DFT results

- CH3C(CH)C(CH2)CH3* on Ru(10-15): RPBE//rev-vdW-DF2 (remark: the same calculation in rev-vdW-DF2 missed its lab check) formation energy (against CH4(g) and H2(g)) 5.90 eV
- CH/RuSi(110), CsCl-type, Ru/Si-terminated surface, supercell area of 0.97 nm²: RPBE//rev-vdW-DF2 (remark: not checked against measurements) mean formation energy per adsorbate (12.3 per nm², against CH4(g) and H2(g)) 2.24 eV
- amorphous SiO2 surface bearing 4.1 OH groups per nm², reaction [C8H11O2Si]* + Mo(CO)6 → [C8H11O2Si]Mo(CO)5* + CO at a full inhibitor layer of trimethoxy(phenyl)silane (bound by SiPh(OMe)3 + H* → SiC8H11O2* + CH4O; 2.1 per nm²), surface cell area 1.45 nm²: ωB97M-V//r2SCAN+rVV10 (remark: not checked against measurements; one patch of a glass that a learned potential made; the slab has a lower form) transition-state energy (relative to the separated reactants) 0.52 eV, activation barrier (from the adsorbed state) 1.18 eV, reaction energy (from the separated reactants to the adsorbed products) -0.04 eV, reaction energy (from the separated reactants to the separated products) 0.21 eV
- wurtzite beryllium oxide in P6_3mc, lithium atom occupying a beryllium lattice site: HSE06 distance from the Li atom to its nearest neighbour, O (charge +1) 1.73 Å, displacement of the Li atom from the lattice site (charge +1) 0.13 Å, distance from the Li atom to its nearest neighbour, O (charge 0) 1.77 Å, displacement of the Li atom from the lattice site (charge 0) 0.10 Å, distance from the Li atom to its nearest neighbour, O (charge -1) 1.80 Å, displacement of the Li atom from the lattice site (charge -1) 0.01 Å
- amorphous WO3 surface bearing 4.1 OH groups per square nanometer, a model of the native oxide on W metal, reaction O-[C3H9Si]* + MoO2Cl2 → O-MoOCl2(O[C3H9Si])* at a full inhibitor layer of (dimethylamino)trimethylsilane (bound by SiMe3(NMe2) + H* → SiC3H9* + C2H7N; 2.7 per nm²), 1.46 nm² slab cell, gas phase at 10 Pa: transition-state theory on r2SCAN+rVV10 (remark: not checked against measurements; one patch of a glass that a learned potential made; the product can fall back, so it assumes a further step that takes 1 s; with estimated vibrations) log10 of the net rate per site in s⁻¹, ignoring competing reactions (250 °C) -15.2, log10 of the net rate per site in s⁻¹, ignoring competing reactions (400 °C) -13.1, log10 of the net rate per site in s⁻¹, ignoring competing reactions (550 °C) -13.2
- gaseous CH3I, name: iodomethane: ωB97X-D3(BJ) zero-point energy 1.007 eV, lowest harmonic wavenumber 580 cm-1, highest harmonic wavenumber 3224 cm-1
- germanium-doped GaAs (F-43m) with a dopant concentration of 6.9×10²⁰ atoms/cm³ (3.12% of the gallium replaced), neutral dopants arranged periodically, fixed undoped r2SCAN cell, without spin-orbit interaction: LAK on r2SCAN geometries (remark: not checked against measurements) energy of the conduction valley at L relative to the band edge (undoped host) 0.269 eV
- Rh3LuB2 in P6/mmm, (11-20) single crystal, transport along [0001], fully diffuse surface scattering (p = 0): r2SCAN + a Boltzmann size-effect model (remark: not checked against measurements; its bulk resistivity comes from a calculation that missed its lab check) square-wire resistivity at 295 K (5 nm wide) 21.7 μΩ cm, square-wire resistivity at 295 K (10 nm wide) 18.8 μΩ cm, square-wire resistivity at 295 K (20 nm wide) 17.3 μΩ cm
- gaseous Ni(OMe)2, name: dimethoxonickel: B2GP-PLYP-D3(BJ)//ωB97X-D3(BJ) (remark: the singlet is spin-contaminated, so the true gap is probably about twice this) electronic energy of the singlet relative to the triplet 0.58 eV
- InGaZnO4 (amorphous, quench rate = 270 K/ps), Zn atom (bonded to 3 O; to 4 O without the defect; 2.52 Å from the defect) at an O vacancy holding two H (charge +2; as one H on metal and a hydroxyl; the missing O was bonded to 1 In, 1 Ga and 2 Zn; nearest metals Ga at 1.8 Å, In at 2.1 Å, Zn at 2.4 Å, Zn at 2.5 Å and In at 3.5 Å): r2SCAN (remark: not checked against measurements; a learned potential made the glass; without the cell's charged background, about 0.2 eV higher per unit of positive charge; with the core hole its sign may differ) initial-state Zn 1s binding-energy shift (relative to its element's mean in the defect-free film) 0.92 eV, initial-state Zn 1s binding-energy shift (relative to the same atom without the defect) 0.59 eV
- H_O in a-GaZnO (Ga:Zn = 1:1), 23 sites able to capture electrons sampled, E_F − E_CBM = 0: HSE06 (relaxed in HSE06) (remark: a learned potential made the glass; not checked against measurements) share of sites whose stable charge is +1 74 %, share of sites whose stable charge is -1 26 %
- gas-phase reaction Sc(SiMe3)Cl2 → ScCl2 + SiMe3: a collision-limit estimate on ωB97M(2)//PBE0-D3(BJ) (remark: not checked against measurements) log10 of an upper bound on the high-pressure rate constant in s⁻¹ (200 °C) -5.7, log10 of an upper bound on the high-pressure rate constant in s⁻¹ (300 °C) -1.5, log10 of an upper bound on the high-pressure rate constant in s⁻¹ (400 °C) 1.4
- amorphous In-Ga-Zn-O (In:Ga:Zn = 1:2:1), Ga atom (bonded to 4 O at 1.81 to 1.92 Å) (the 2nd highest in coupling of 3 such), pristine, quenched model 2: HSE06 on r2SCAN geometries (remark: such values missed their lab check; a learned potential made the glass) quadrupole coupling C_Q of ⁷¹Ga 17.5 MHz
- amorphous Al2O3 surface bearing 7.2 OH groups per nm², reaction [C6H5S]* + MoCl5 → Cl* + [C6H5S]MoCl4 at a full inhibitor layer of benzenethiol (bound by PhSH + OH* → C6H5S* + H2O; 2.7 per nm²), less one molecule per cell,, surface cell area 1.11 nm²: r2SCAN+rVV10 (remark: not checked against measurements; one patch of a glass that a learned potential made; the slab has a lower form) reaction energy (from the separated reactants to the adsorbed products) -1.59 eV, reaction energy (from the separated reactants to the separated products) -0.73 eV
- 4H-SiC(0001), with one OH on each top Si atom, etch step (*C)3Si(OH) + HF(g) + HF(g) → (*C)3SiF + HF(g) + H2O(g) (HF replacing OH, with a second HF as the proton's relay), 0.98 nm² supercell: transition-state theory on HSE06-D3(BJ)//r2SCAN+rVV10 (remark: r2SCAN+rVV10 missed its lab check on barriers; on the hexagonally stacked one of this polytype's two terraces) log10 of the rate constant of crossing the barrier in s⁻¹ (from the adsorbed state, 25 °C) -21.8, log10 of the rate constant of crossing the barrier in s⁻¹ (from the adsorbed state, 250 °C) -7.6, log10 of the rate constant of crossing the barrier in s⁻¹ (from the adsorbed state, 600 °C) -0.2
- capture of a free electron by vapor-phase MnBr(CO)5 with dissociation to MnBr(CO)4⁻ + CO: PBE0-D3(BJ)//ωB97X-D3(BJ) (remark: not checked against measurements) thermochemical threshold energy at 0 K -1.21 eV
- diamond cubic Si in Fd-3m, N on Si's site next to interstitial O, in its lowest form at each charge: DD-r2SCAN relaxation volume (charge +1, Fermi level at the valence band top) -15.1 Å³, relaxation volume (charge +1, Fermi level at the conduction band bottom) -17.8 Å³, slope of the formation energy with tensile biaxial strain in the (001) plane (charge +1, Fermi level at the valence band top, minimum over orientations) 108 meV/%, slope of the formation energy with tensile biaxial strain in the (001) plane (charge +1, Fermi level at the valence band top, maximum over orientations) 123 meV/%, slope of the formation energy with tensile strain under uniaxial stress along [110] (charge +1, Fermi level at the valence band top, minimum over orientations) 9 meV/%, slope of the formation energy with tensile strain under uniaxial stress along [110] (charge +1, Fermi level at the valence band top, maximum over orientations) 106 meV/%
- a shorted capacitor of polar (Pca21) Hf0.5Zr0.5O2 (001) between Mo(110) electrodes, 8 cation planes thick, ordered alloy, bcc Mo strained to fit the film, abrupt single-domain model, polarization counted from cubic fluorite, with 1 O removed for each outermost cation at its top interface, at the bottom electrode: r2SCAN+rVV10 (remark: this method missed its lab check; includes any change in the interface's bonding) change in the electron barrier on polarization switching (pointing away from the electrode minus toward it) -0.11 eV, change in the electron barrier on polarization switching (pointing away from the electrode minus toward it, scaled to a thick film) -0.12 eV, effective screening length -0.010 Å
- surface reaction Al(CH3CH(CH2)CH3)F(ads) → Al(CH3CH(CH2)CH3)(ads) + F(ads) on NiAl(110) with Al/Ni termination: optB88-vdW//rev-vdW-DF2 (remark: this method puts whole depositions too far uphill) reaction energy (each species adsorbed separately) 0.78 eV
- dissociation of adsorbed IrF6 into adsorbed IrF5 and F on Si-precovered Ir(111) (7.8 Si atoms per nm²), supercell area of 1.03 nm²: optB88-vdW//rev-vdW-DF2 (remark: the same calculation in rev-vdW-DF2 missed its lab check on clean surfaces' barriers; the surface itself rearranges; it binds differently on the clean surface; further bonds break past the saddle; the top lies below the separated reactants or products) energy of the transition state less that on the clean surface, both relative to the gas -2.38 eV
- ordered Ge0.25Si0.75 in P-4m2, magnesium atom occupying a germanium lattice site, chemically ordered alloy, elemental reservoirs (Δμ_i = 0 for all species): r2SCAN with HSE06 band edges (remark: not checked against measurements) formation energy with Fermi level in mid gap 2.64 eV, most stable charge with Fermi level in mid gap -1 e
- gas-phase dissociation YMe → Y + CH3: B2GP-PLYP-D3(BJ)//ωB97X-D3(BJ) (remark: not checked against measurements; an atom's spin-orbit lowering may be too small) bond dissociation energy at 0 K 2.85 eV
- one Li atom on free-standing pristine monolayer 1T-PtSe2, where it lands, in a periodic sheet of 48 atoms: r2SCAN+rVV10 (remark: the spin state depends on the k-mesh) highest filled level relative to the vacuum (on the atom's side) -4.11 eV, lowest empty level relative to the vacuum (on the atom's side) -3.99 eV
- gas-phase reaction Bi(NEtMe)3 + H2O → Bi(NEtMe)2(OH) + HNEtMe: PBE0-D3(BJ) (remark: not checked against measurements) reaction enthalpy at 298 K -23.1 kJ/mol, reaction entropy at 298 K and 1 bar 43 J/(mol K)